First-principles data

alpha-quartz SiO2 [P3221], Tc on Si's site, charge +2, spin 1/2, about C2 symmetry, nucleus: O with 1 Si at 1.73 Å and 1 Tc at 1.75 Å, 1.75 Å from the atom with the most spin, mean of 2 alike
functional: r2SCAN on HSE06 geometries
quadrupole coupling eQVzz/h of ¹⁷O: -3.96 MHz
net spin on the atom (in its Voronoi cell): 0.063 electrons

baddeleyite-type hafnium oxide, W at an interstitial site (W$_{\mathrm{i}}$), charge -1, spin 1/2, about C1 symmetry, nucleus: O with 3 Hf at 2.13 to 2.21 Å and 1 W at 2.14 Å, 2.14 Å from the atom with the most spin
functional: DD-PBE0 on HSE06 geometries
remark: the sign means little, as η is near 1
quadrupole coupling eQVzz/h of ¹⁷O: -2.64 MHz

α-Al2O3 [R-3c], interstitial H next to interstitial H, charge +1, spin 1/2, about C1 symmetry, nucleus: O with 4 Al at 1.88 to 2.01 Å and 1 H at 1.93 Å, 1.93 Å from the atom with the most spin
functional: r2SCAN on HSE06 geometries
remark: this charge is never the stable one
quadrupole coupling eQVzz/h of ¹⁷O: 2.07 MHz
net spin on the atom (in its Voronoi cell): 0.064 electrons